Simulation summary

trigonal Ba3As2S8 (P-3m1, trigonal), +1.5% (0001) biaxial strain, out-of-plane dimension fixed by DFT-PBEsol (remark: doubtful) => mh* (harmonic average over directions) 0.713 m0
MgTaRh2 (P4/mmm) by WC => mean density of states in a window of roughly ±0.2 eV centred on EF 0.804 states/eV per atom, average vF 3.484 10⁵ m/s
tetragonal RbKBa2P2 (P-4m2, tetragonal) by DFT-HSE06 => calculated band gap 1.61 eV
Zr3TiSe (Pm-3m) by DFT-r2SCAN => mean density of states in a window of roughly ±0.2 eV centred on EF 0.803 states/eV per atom
In4AuSb5 (R-3m) by DFT-PBEsol => ΔEf -0.01 eV/atom
orthorhombic Y2Co2In (Immm, orthorhombic) by DFT-PBEsol => ΔEf -0.34 eV/atom
cubic MnAl (manganese aluminum) (Pm-3m, cubic) by CHGNet 0.3.0 (machine-learned potential) (remark: doubtful: the cell is unstable against strain in DFT) => isotropic shear modulus μ (Hill approximation) 23.48 GPa, Hill Young's modulus EH 65.06 GPa, C11 108.6 GPa, C12 87.62 GPa, C44 39.92 GPa, Poisson's ratio (Voigt–Reuss–Hill average) 0.385
orthorhombic Al4CO4 (aluminium tetraoxycarbide) (Cmc2_1, orthorhombic) by r2SCANh => optical absorption threshold at 10 per micron 5.966 eV, reflectance R at λ = 589 nm 7.638 %, index of refraction n for 589 nm light 1.764, k (589 nm) 0.000, index of refraction n for 193 nm light 2.169, k (193 nm) 0.183; vs expt.: Al4CO4 (orthorhombic): refractive index 1.985 (at 589 nm, least principal value)